Computed values

According to PBEsol, L12 MgAg3 (-2.4% (001) biaxial strain) has a resistivity times mean free path, ρλ (in the basal plane) of 8.679 10⁻¹⁶ Ω m², a resistivity times mean free path, ρλ (along c) of 8.031 10⁻¹⁶ Ω m² and a mean in-plane stress, positive in tension of -2.026 GPa. According to PBEsol, Pt2Cu [P-3m1] has a resistivity times mean free path, ρλ (in the basal plane) of 4.942 10⁻¹⁶ Ω m² and a resistivity times mean free path, ρλ (along c) of 7.105 10⁻¹⁶ Ω m².